DFT results

| Compound | Symmetry | Functional | Magnetic moment per atom [μB/atom] |
|---|---|---|---|
| MgBe₁₅Ge₁₆P₃₂ | P4̄ | HSE06 | 0.00 |
| B1 CdS | - | r2SCAN | 0.00 |